Computed values

When the (110) surface of SrCu3Sn4O12 (Im-3) (ending in 2 O over O, from the bulk band edges) is calculated with HSE06, the ionization potential is 7.40 eV.
We ran HSE06 on the (103) surface of Ba3Y2O6 (I4/mmm) (ending in Ba over 2 O, from the bulk band edges) and found that its ionization potential is 3.77 eV.
We ran r2SCAN on the monoclinic CaSn(AsO4)2 (0 0 1) surface (C2/m) (terminated by a half-occupied layer of Ca over O, from the bulk band edges) and found that its ionization potential is 5.66 eV.
When the trigonal Bi4GeS7 (0001) surface (P-3m1) (terminated by S over Bi, S and Ge, from the bulk band edges) is calculated with HSE06, the ionization potential is 6.39 eV.
When the monoclinic LaSc3(BO3)4 (1 0 -2) surface (C2/c) (terminated by a half-occupied layer of B4O12 over LaSc3, from the bulk band edges) is calculated with HSE06, the ionization potential is 8.47 eV.
When the monoclinic Ag3SnP7 (0 1 0) surface (P2_1/m) (terminated by Ag over 2 P, from the bulk band edges) is calculated with r2SCAN, the ionization potential is 5.04 eV.
We ran r2SCAN on the (031) surface of Ge5Si11 (P1) (ending in Ge5Si11 over Ge5Si11, from the bulk band edges) and found that its ionization potential is 4.98 eV.
When the orthorhombic YB3O6 (1 0 0) surface (Ibam) (terminated by 2 O over B, from the bulk band edges) is calculated with HSE06, the ionization potential is 7.87 eV.
When the monoclinic Ag2HgSnSeS3 (1 1 0) surface (Cm) (terminated by a half-occupied layer of Hg over Se, from the bulk band edges) is calculated with HSE06, the ionization potential is 5.87 eV.
When the monoclinic Si2NCl5 (0 0 1) surface (P2_1/c) (terminated by Cl over Cl, Cl, Si and N, from the bulk band edges) is calculated with HSE06, the ionization potential is 8.52 eV.
When the monoclinic PdSe2O5 (1 1 0) surface (C2/c) (terminated by SeO over 2 O, from the bulk band edges) is calculated with r2SCAN+rVV10, the ionization potential is 5.23 eV.
When the (110) surface of KSi2P3 (C2/c) (ending in 2 P over 2 Si, from the bulk band edges) is calculated with HSE06, the ionization potential is 5.11 eV.
We ran r2SCAN+U on the tetragonal MgNiO2 (2 1 0) surface (P4/mmm) (terminated by NiO over MgO, from the bulk band edges) and found that its ionization potential is 5.65 eV.
We ran r2SCAN on the cubic YGaF6 (1 1 0) surface (Fm-3m) (terminated by 2 F over YGaF2, from the bulk band edges) and found that its ionization potential is 11.93 eV.
When the hexagonal LiMg2RuH7 (10-11) surface (P6_3/mmc) (terminated by H (out of MgH2) over MgH (out of MgH2), Li (out of LiMgH3) and 2 H, from the bulk band edges) is calculated with HSE06, the ionization potential is 6.01 eV.
When the Ruddlesden-Popper Ba4Zr3S10 (1 0 0) surface (I4/mmm) (terminated by Ba4Zr3S10 over Ba4Zr3S10, from the bulk band edges) is calculated with HSE06, the ionization potential is 5.04 eV.
When the monoclinic Cu2HgSiTe3S (1 1 -1) surface (Cm) (terminated by a half-occupied layer of Hg over S, from the bulk band edges) is calculated with HSE06, the ionization potential is 5.04 eV.
When the (10-10) surface of K2TiF6 (P-3m1) (ending in K over F, from the bulk band edges) is calculated with r2SCAN, the ionization potential is 7.89 eV.
When the tetragonal Ag2HgGeS4 (1 1 2) surface (I-42m) (terminated by 3 S over Ag2HgGe, from the bulk band edges) is calculated with HSE06, the ionization potential is 6.51 eV.
When the monoclinic YCo3O6 (1 3 1) surface (C2/m) (terminated by 3 O over YCo3, from the bulk band edges) is calculated with r2SCAN+U, the ionization potential is 5.82 eV.
We ran r2SCAN+rVV10 on the rhombohedral Ge4As2Te7 (0001) surface (R-3m) (terminated by Te over As, from the bulk band edges) and found that its ionization potential is 4.32 eV.
We ran r2SCAN on the half-Heusler ThPtSn (1 0 0) surface (terminated by a half-occupied layer of Pt over ThSn, from the bulk band edges) and found that its ionization potential is 4.25 eV.
When the (001) surface of PdSiSe3 (C2/m) (ending in Se over Si, from the bulk band edges) is calculated with r2SCAN+rVV10, the ionization potential is 5.78 eV.
When the (0 1 0) facet of monoclinic Zn2VO3(PO4) (Cm) (terminated by Zn over O, from the bulk band edges) is calculated with HSE06, the ionization potential is 8.26 eV.